Compound & Space group & System & Theory & Remark & Result \\
\hline
CuTi & No. 221 & fixed CuHf cell & GGA-PBEsol & - & mean distance to the nearest neighbour 2.764 Å; mean distance from the Ti site to its 8 nearest neighbours 2.764 Å \\
ordered Mg$_{0.25}$Hg$_{0.25}$Zn$_{0.25}$Cd$_{0.25}$S & No. 8 & - & BEEF-vdW & - & energy of formation -0.78 eV/atom \\
CaPdPO$_6$ & No. 149 & (0001) in-plane biaxial strain of -3.6% & LDA & doubtful: the average over energy may be far from the value at the Fermi level itself, and can even change the other way & density of states within about 0.2 eV of the Fermi level 0.683 states/eV per atom \\
Cs$_2$InH$_5$ & No. 123 & - & HSE06 & - & computed band gap 2.50 eV \\
CdAsP & No. 5 & - & GGA-PBEsol & - & mean distance from the Cd site to its 7 nearest neighbours 2.902 Å \\
TiWAl$_6$ & No. 12 & uniaxial strain ∥ [100]: +1% & r²SCAN & - & density of states within about 0.2 eV of the Fermi level 0.192 states/eV per atom; energy relative to the unstrained cell 1.206 meV/atom; uniaxial stress, positive in tension 2.563 GPa \\
Ag2HgSiSe3Te & Cm & +0.75% biaxial strain in the (010) plane & HSE06 & - & computed smallest direct gap 0.856 eV; energy relative to the unstrained cell 0.680 meV/atom; mean in-plane stress, positive in tension 0.584 GPa \\
HfCuSn & No. 189 & - & PET-OMat-S (machine-learned potential) & - & lowest optical phonon at the zone centre (negative if imaginary) 46.13 cm⁻¹ \\
Co$_5$Al$_4$ & No. 139 & (001) in-plane biaxial strain of -1.5% & GGA-PBEsol & - & density of states within about 0.2 eV of the Fermi level 1.137 states/eV per atom; spin polarisation near the Fermi level -43.08 %; largest spin moment on one atom 0.609 μB; magnetocrystalline anisotropy (positive for an easy axis) -0.031 meV/atom; magnetocrystalline anisotropy per volume (positive for an easy axis) -0.433 MJ/m³; orbital moment of the most magnetic element 0.032 μB \\
ZrTaAl & No. 194 & - & GGA-PBEsol & - & bulk modulus 146 GPa \\
MgAu$_5$Ag$_2$ & No. 139 & (100) in-plane biaxial strain of +1.5% & GGA-PBEsol & - & density of states within about 0.2 eV of the Fermi level 0.275 states/eV per atom; energy relative to the unstrained cell 2.333 meV/atom; mean in-plane stress, positive in tension 1.593 GPa \\
stannite Cu$_2$ZnSnSe$_4$ & - & +4.5% shear deformation between [110] and [001] & PET-OMat-S (machine-learned potential) & - & energy relative to the unstrained cell 5.059 meV/atom; shear stress 1.500 GPa \\
KSiN$_5$O$_2$ & No. 14 & - & HSE12 & - & computed smallest direct gap 3.114 eV \\
Pd$_2$Se$_3$ & No. 166 & at p = 2 GPa & HSEsol & - & density of states within about 0.2 eV of the Fermi level 0.426 states/eV per atom \\
ordered SrRhGe$_{0.5}$Si$_{0.5}$ & No. 99 & - & vdW-DF2 & doubtful: it includes the strain energy of another functional's geometry & energy of formation -0.62 eV/atom \\
In$_2$AlN$_2$As & No. 156 & - & r²SCAN & - & extinction coefficient at 193 nm 1.593 \\